Hf₂NbTiO₈ (No. 111) by PBEsol (remark: doubtful: the run may have ended in a false, metastable or unconverged electronic or spin state) -> DOS near E_F (about ±0.4 eV) 0.369 states/eV per atom, maximum local spin moment 0.001 μB
PbTiCSn (P3m1) by r2SCAN+rVV10 -> DOS near E_F (about ±0.4 eV) 0.460 states/eV per atom
MoSnS₃Se (No. 156) by PBE+D3(BJ) -> DOS near E_F (about ±0.4 eV) 0.172 states/eV per atom
NbMoS3Se (P3m1) by PBE+D3(BJ) -> DOS near E_F (about ±0.4 eV) 0.363 states/eV per atom
CuIn₅O₈ (No. 216), uniaxial [001] strain of +1% by r2SCAN -> DOS near E_F (about ±0.4 eV) 0.205 states/eV per atom, strain energy 0.370 meV atom⁻¹, tension-positive uniaxial stress 0.977 GPa
SrLa (No. 65) by r2SCAN -> DOS near E_F (about ±0.4 eV) 1.547 states/eV per atom, highest zone-center phonon frequency of the computed cell 95.43 1/cm
RuIr₃O₈ (No. 148), under biaxial strain of -2.4% in the (0001) plane by AM05 (remark: doubtful) -> DOS near E_F (about ±0.4 eV) 0.561 states/eV per atom
TaMoSe₄ (No. 59) by PBE+D3(BJ) (remark: doubtful) -> DOS near E_F (about ±0.4 eV) 0.481 states/eV per atom
RuCoNi2Si8 (P4mm), -3% biaxial strain in the (100) plane by LDA -> DOS near E_F (about ±0.4 eV) 0.288 states/eV per atom
HfV₅CN₅ (No. 156) by r2SCAN -> DOS near E_F (about ±0.4 eV) 0.655 states/eV per atom
Hf₂ZrCN₂ (No. 5) by PBEsol -> DOS near E_F (about ±0.4 eV) 0.267 states/eV per atom
Ta5Ge3 (I4/mcm), +1.5% biaxial strain in the (001) plane by rSCAN -> DOS near E_F (about ±0.4 eV) 0.369 states/eV per atom